Simulation summary

With OFR2, we obtain for Ag substituting for Pt (site 3 of 4) in Pt$_9$RuMg$_2$ (#123) (1-in-18 replacement) a density of states within about 0.4 eV of the Fermi level of 0.937 states/eV per atom. Calculations on an Al substitutional (12-fold site) in W (#223) (1-in-32 replacement) with r2SCAN+SOC yield a density of states within about 0.4 eV of the Fermi level of 0.423 states/eV per atom. With r²SCAN, we obtain for Cr substituting for Zr in Zr2Si (I4/mcm) (6.25% Cr) a density of states within about 0.4 eV of the Fermi level of 0.533 states/eV per atom, a spin polarisation near the Fermi level of 8.79 %, a net spin moment of the cell of 1.224 μB and a largest spin moment on one atom of 3.222 μB. With TM, we obtain for Li substituting for Nb (3-fold site) in AlNb$_4$C$_3$ MAX phase (dopant: Li, 12.5%) a density of states within about 0.4 eV of the Fermi level of 0.316 states/eV per atom.